r²SCAN run on beta-LaSc3(BO3)4 finished: computed band gap = 4.9 eV
PBE run on CaOs2Si2 in I4/mmm finished: computed band gap = 0.0 eV
HSE06 run on KBi(IO3)4 in No. 18 finished: computed band gap = 4.0 eV
DD-r2SCANH with spin-orbit coupling run on CsB3O5 in P41212 finished: computed band gap = 8.7 eV [observed: CsB3O5 (P212121): optical gap = 7.42 eV (absorption edge)]
r2SCAN+rVV10 run on Ba2AgAuP2 in P-6m2 finished: computed band gap = 0.0 eV
HSE06 run on RbSbCl2F4 in No. 12 finished: computed band gap = 5.1 eV
HSE06 run on KNa(NO2)2 in Pmm2 finished: computed band gap = 4.2 eV
rev-vdW-DF2 run on half-Heusler ZrRhBi finished: computed band gap = 1.0 eV